First-principles data

compound  space group  system  theory  remark  result
hexagonal Mn3Fe3Ge2  P-6m2, no. 187  neutral Mn-on-Fe antisite (Mn_{Fe}), pure-element reservoirs, 24-atom supercell  GGA-PBEsol  -  formation energy E_f 0.0 eV
Cu2GeS3  Imm2  (100) surface, 9.4 Å film  HSE  -  VBM depth below vacuum 5.8 eV
ScOCl  Pmmn  sheet, 2 layers  SG4  doubtful  m_h* (harmonic average over directions) 0.755 m0
trigonal HfZrAsP  P-3m1, no. 164  neutral P-on-As antisite (P_{As}), pure-element reservoirs, 32-atom supercell  HSE  doubtful: it includes the strain energy of another functional's geometry  formation energy E_f -0.2 eV
tetragonal ZnV2O4  I41/amd, no. 141  K-on-vanadium substitution (K_{V}), 1 out of 8  GGA-PBEsol  not the ground state  density of states within about 0.4 eV of the Fermi energy 0.567 states/eV per atom; electron spin polarization in an energy window around E_F 78.71 %; M_tot per cell 11.9 μ_B; maximum local spin moment 1.439 μ_B
orthorhombic MgNiO2  Pmmm, no. 47  Fe-on-Ni substitution (Fe_{Ni}), 1 out of 8  r²SCAN  -  substitution energy 0.1 eV
Ta3Mo4  -  (001) film, about 11 Å thick ({100} on the underlying cubic axes)  MS-PBEl  -  density of states within about 0.2 eV of the Fermi energy 1.508 states/eV per atom
monoclinic Zr2CoGa  P21/m, no. 11  (010) face, 7.5 Å thick layer  r²SCAN  -  surface energy γ 1.9 J/m²
9R-BaRuO3  R-3m  -  LDA  -  density of states within about 0.4 eV of the Fermi energy 0.599 states/eV per atom
rhombohedral HfZr3MoC5  R3m, no. 160  O-on-C substitution (O_{C}) (site 3 of 5), 1 out of 15  PBEsol+DMFT  -  highest long-lived on-site d-electron moment in the paramagnetic (PM) phase 0.070 μ_B; max. d-shell μ_inst 1.749 μ_B
triclinic Y6Si2SbTe3  P-1, no. 2  Ge-on-Si substitution (Ge_{Si}), 1 out of 6  r²SCAN  -  substitution energy -0.5 eV
BaPdSn3  -  (100) slab, thickness of about 10 Å, with substitution of the outermost Pd by Ni  HISS+SOC  -  calculated VBM–CBM gap 0.0 eV
Rh5Al  Cmmm  -  LDA  doubtful: it includes the strain energy of another functional's geometry  E_form -0.3 eV per atom
SrAlO3  Pm-3m  -  r²SCAN-L  -  density of states within about 0.4 eV of the Fermi energy 0.735 states/eV per atom
Hf8InGaC4Te2  Imm2  -  GGA-PBEsol  -  density of states within about 0.4 eV of the Fermi energy 0.259 states/eV per atom; formation energy referenced to the P-6m2 phases of Hf4GaC2Te and Hf4InC2Te 5.609 meV/atom
orthorhombic BaScAgS2Se  Cmcm, no. 63  (110) face, 3.8 Å thick layer  HISS  -  calculated minimum direct band gap 2.333 eV